At the SCAN+rVV10 level, CaScSe2 (P4/mmm) shows a mean atomic volume of 23 Å³ per atom.
At the HSE level, Al7P4As2Sb (R3m) shows a calculated bandgap energy of 0.6 eV.
At the r²SCAN level, B1 InP shows a unit-cell edge length a of 5.497 Å, a ρ of 5.829 g/cc, an avg. NN distance r_NN of 2.749 Å and a mean nearest-neighbour (NN) distance of phosphorus for a coordination number of 6 of 2.749 Å. In experiments on InP (F-43m), the density is 4.79 g/cm³ (300 K).
At the HSE level, Cu2Ag (P-3m1) shows a calculated bandgap energy of 0.0 eV.
According to SevenNet-l3i5 (machine-learned potential), NbNiCuAl (P-6m2) (remark: without LO-TO splitting) has a highest optical phonon frequency at Γ of 345 cm⁻¹.
At the r2SCAN+D3(BJ) level, TiTa2W3N6 (P3m1) shows a calculated bandgap energy of 0.0 eV.
At the GGA-PBEsol level, InAl3P3Sb (Amm2) (with the lattice vectors of GaAl3P3Sb) shows a calculated bandgap energy of 0.0 eV.
According to r²SCAN, ZnSiF6 (Fm-3m) has a mean atomic volume of 13 Å³ per atom.